First-principles data

r2SCAN+rVV10 predicts that a top In atom (originally bonded to 6 F) carrying 1 C2H5 (the surface has 1 F fewer) on (01-12) surface of InF3 (surface unit cell of 1.17 nm²) (remark: a state may be metastable) has an In Bader charge of 1.91 e, an overall QTAIM (Bader) charge of the ligands of -0.27 e, a distance the In atom is displaced outwards of 0.23 angstrom, a shortest In-surface bond distance, d_min of 2.11 angstrom and a remaining surface coordination of the In atom, ligands excluded of 5.
PBEsol ΔSCF on r2SCAN geometries gives Au on Ga's site in beta-Ga2O3 (space group C2/m) (charge +2, on the Ga site with 6 O at 1.94 to 2.07 Å, atom: Ga with 6 O at 1.90 to 2.17 Å, 3.2 Å from the defect) (remark: such values missed their lab check, which had only other elements) a Ga 2p binding energy shift with respect to the corresponding site in the pristine bulk of 0.78 eV and a Ga 2p core-level binding energy shift relative to the average over Ga sites in the perfect crystal of 0.71 eV.
r2SCAN with semicore states predicts that an O atom (bonded to 2 In and 1 Ga at 1.82 to 2.16 Å) in low-density amorphous InGaZnO4 (4.75 g/cm³) (quenched sample no. 2, free of defects) (remark: such values missed their lab check; a learned potential made the glass) has a ¹⁷O quadrupolar coupling constant C_Q of 5.24 MHz.
TASK predicts that L12 AlZr3 (remark: not checked against measurements) has a ballistic-limit conductance per cross-sectional area, current crossing the (001) plane of 0.521 ×10¹⁵ S/m², a ballistic-limit conductance per cross-sectional area, current crossing the (110) plane of 0.520 ×10¹⁵ S/m², a ballistic-limit conductance per cross-sectional area, current crossing the (111) plane of 0.502 ×10¹⁵ S/m² and an orientation-averaged ballistic conductance per unit area of 0.518 ×10¹⁵ S/m².
ωB97M-V//ωB97X-D3(BJ) predicts that dissociative electron capture by gaseous HSCH2CH2SH to give HSCH2CH2S + H⁻ (parent molecule: 1,2-ethanedithiol) (remark: not checked against measurements) has a thermochemical threshold at 0 K of 2.92 eV.
RPBE//r2SCAN+rVV10 predicts that the reaction Si2H5* → SiH* + SiH4(g) (elimination from an adsorbed fragment; the group's SiH3 leaves with one of its own H atoms) at the two atoms of one dimer (Ge-Si2H5 and Ge-H) on H-terminated Si(001)-(2×1) except at the reaction site (surface cell area 2.36 nm²) (remark: not checked against measurements) has a net reaction energy to the desorbed, separated products of 1.71 eV, a surface reaction energy excluding product desorption of 1.78 eV and a desorption energy E_des (gaseous product) of -0.07 eV.
PBE0-D3(BJ) gives the gas-phase reaction SiH3(NHiPr) → SiH3(NH2) + propene (remark: not checked against measurements) a reaction enthalpy change, ΔH_rxn (298 K) of 76.7 kJ mol⁻¹ and a reaction entropy at 298 K and 1 bar of 169 J/(mol K).
r2SCAN gives Zn on Si's site in β-Si3N4 (space group P63/m) (in its lowest form at each charge) (remark: the supercell may bias an open shell's anisotropy; not checked against measurements) a minimum principal component of the elastic dipole tensor for q = 0 (positive = expansive) of 10.6 eV, an intermediate eigenvalue of the elastic dipole tensor in charge state 0 (positive for lattice expansion) of 11.6 eV and a largest principal value of the elastic dipole tensor in charge state 0 (positive for lattice expansion) of 17.5 eV.